First-principles data

According to r2SCAN meta-GGA, monoclinic PrZn3WN5 in No. 4 (remark: 4f levels left out) has a calculated direct gap Eg^dir of 1.13 eV.
According to r2SCAN meta-GGA, CsLi4MgH7 in P63mc has a calculated direct gap Eg^dir of 4.10 eV.